DFT results

Compound & System & Method & Result \\
\hline
[Cu(CN)$_{3}$]²⁻ dianion in the aqueous phase & trigonal planar, singlet, ligand bound by 3 C; ligand, in any protonation state: cyanide & ωB97M-V/SMD//B3LYP-D4 with no outer waters & Wiberg bond order from Cu to the ligand's C 0.31 \\
aqueous [Cu(CN)(H2O)3] & roughly tetrahedral, singlet, ligand bound by 1 C; ligand, in any protonation state: cyanide & ωB97M-V/SMD//B3LYP-D4 with no outer waters & Wiberg bond order from Cu to the ligand's C 0.52; Wiberg bond order from Cu to water 0.07 \\